{"compound": "MoTe2", "space_group": "P21/m, monoclinic", "system": "sheared by +1.12% between the [001] and [010] axes", "method": "optPBE-vdW", "density of states within about 0.4 eV of the Fermi level [states/eV per atom]": 0.363}
{"compound": "Ir3Mn", "space_group": "Cmcm, orthorhombic", "method": "DFT-r2SCAN", "density of states within about 0.4 eV of the Fermi level [states/eV per atom]": 0.917, "largest spin moment on one atom [μB]": 3.350}